With GGA-PBE, we obtain for monoclinic Ag2CuSn (P21/m) (+1% isotropic strain within the (001) plane) a D(E) averaged from about 0.2 eV below to about 0.2 eV above EF of 0.250 states/eV per atom.

Calculations on trigonal Ni2Ge3 (P-3m1) with GGA-PBE yield a D(E) averaged from about 0.2 eV below to about 0.2 eV above EF of 0.548 states/eV per atom, an intraband plasma frequency ωp (isotropic average) of 6.470 eV, a ħω_p,ab of 6.398 eV, an unscreened plasma frequency along c of 6.611 eV, a direction-averaged ρλ of 8.300 10⁻¹⁶ Ω m² and an in-plane ρ0 × λ (⊥ c) of 8.495 10⁻¹⁶ Ω m².

With r²SCAN, we obtain for monoclinic ZrTa2Ge2Si4 (C2) a D(E) averaged from about 0.2 eV below to about 0.2 eV above EF of 0.216 states/eV per atom.

With WC, we obtain for a two-dimensional (2D) nanosheet of Nb5S8 (remark: doubtful) a D(E) averaged from about 0.2 eV below to about 0.2 eV above EF of 0.359 states/eV per atom.

Calculations on mitrofanovite Pt3Te4 (R-3m) (-0.8% biaxial strain in the (0001) plane) with PBE+D3(BJ) yield a D(E) averaged from about 0.2 eV below to about 0.2 eV above EF of 0.324 states/eV per atom, an E(ε) − E(0) of 1.485 meV/atom and a half-trace of the in-plane stress tensor (compression negative) of -1.323 GPa.

Calculations on trigonal Ga3AlN3As (P3m1) with LDA yield a D(E) averaged from about 0.2 eV below to about 0.2 eV above EF of 0.165 states/eV per atom.

Calculations on tetragonal FeCo3 (P4/mmm) with GGA-PBEsol yield a D(E) averaged from about 0.2 eV below to about 0.2 eV above EF of 1.081 states/eV per atom, a ⟨vF⟩ of 3.123 10⁵ m/s, a spin polarisation in the vicinity of the Fermi level of -58.60 %, a max. atomic spin moment ms of 2.369 μB, an intraband plasma frequency ωp (isotropic average) of 6.545 eV and a ħω_p,ab of 6.714 eV.

Calculations on 1T-LiTiSe2 with revPBE yield a D(E) averaged from about 0.2 eV below to about 0.2 eV above EF of 0.571 states/eV per atom and a ⟨vF⟩ of 3.428 10⁵ m/s.

With LDA, we obtain for WCoGe (P-62m) a D(E) averaged from about 0.2 eV below to about 0.2 eV above EF of 1.295 states/eV per atom, a spin polarisation in the vicinity of the Fermi level of -14.93 % and a max. atomic spin moment ms of 0.407 μB.

Calculations on LaPd2Ga3 (P6/mmm) with LAK yield a D(E) averaged from about 0.2 eV below to about 0.2 eV above EF of 0.375 states/eV per atom.

With GFN1-xTB (tight binding), we obtain for trigonal CSi3 (P3m1) a D(E) averaged from about 0.2 eV below to about 0.2 eV above EF of 0.046 states/eV per atom.

Calculations on monoclinic Pt3S2Se4 (C2/m) with LDA (remark: doubtful) yield a D(E) averaged from about 0.2 eV below to about 0.2 eV above EF of 0.171 states/eV per atom.

With PBE+D3, we obtain for trigonal Au3AgIn (P3m1) (+2% biaxial strain parallel to (0001), zero out-of-plane strain) a D(E) averaged from about 0.2 eV below to about 0.2 eV above EF of 0.335 states/eV per atom, an E(ε) − E(0) of 9.040 meV/atom and a half-trace of the in-plane stress tensor (compression negative) of 3.543 GPa.

With GGA-PBE, we obtain for CsCl-type AuCd (+2.4% isotropic strain within the (001) plane) a D(E) averaged from about 0.2 eV below to about 0.2 eV above EF of 0.258 states/eV per atom, a ⟨vF⟩ of 14.63 10⁵ m/s, an E(ε) − E(0) of 2.406 meV/atom and a half-trace of the in-plane stress tensor (compression negative) of 0.620 GPa.

With GGA-PBE, we obtain for hexagonal Be3TlPBi2 (P-6m2) a D(E) averaged from about 0.2 eV below to about 0.2 eV above EF of 0.361 states/eV per atom.

With GGA-PBEsol, we obtain for hexagonal Ta2NbN3 (P-6) (in the unit cell of Ta2VN3) a D(E) averaged from about 0.2 eV below to about 0.2 eV above EF of 0.094 states/eV per atom.